Calculated properties

Calculations on antifluorite sodium selenide (+2% (110) biaxial strain) with GW (G0W0@PBE) yield a calculated bandgap energy of 3.4 eV.
Calculations on SnZnS2 (Cm) with LDA+SOC yield a harmonic mean of the directional hole effective masses of 0.324 m₀.
With MACE-MPA-0 (machine-learned potential), we obtain for a sheet of ReSSe a mean in-plane stiffness (2D Young's modulus) of 33.83 N/m.
With PBE+D3(BJ), we obtain for an isolated sheet of antimony telluride (under an in-plane biaxial strain of -1.5%) an ionization energy of 4.7 eV.